crystal & symmetry & case & functional & result \\
\hline
GaS & - & nanosheet, double layer, 180° relative rotation, S facing a hollow of the other layer & r2SCAN+D3(BJ) & electron affinity 3.7 eV \\
ordered InSb$_{0.75}$As$_{0.25}$ & No. 8 & - & PBE & volume 35 Å³/atom \\
ordered Al$_{0.5}$Ga$_{0.5}$P$_{0.75}$As$_{0.25}$ & No. 6 & (2,2) superlattice & GFN1-xTB (tight binding) & volume 22 Å³/atom \\
Sb$_2$SeTe$_2$ & - & nanosheet & HSE06@PBE & computed smallest direct gap 1.212 eV \\